DFT results

compound & symmetry & system & method & result \\
\hline
NbWC2 & Pmm2 & +3% uniaxial strain along [100] & DFT (r2SCAN) & a-axis length 2.937 Å; cell length b 8.930 Å; lattice constant c 5.128 Å; ρ 11.14 g/cm³; average nearest-neighbor distance 2.236 Å; minimum first-shell distance around W 2.218 Å \\
TaNiGa & Cmcm & (010) in-plane biaxial strain of -1% & DFT (r2SCAN) & a-axis length 3.927 Å; cell length b 11.07 Å; lattice constant c 3.881 Å; ρ 12.18 g/cm³; average nearest-neighbor distance 2.513 Å; minimum first-shell distance around Ta 2.573 Å \\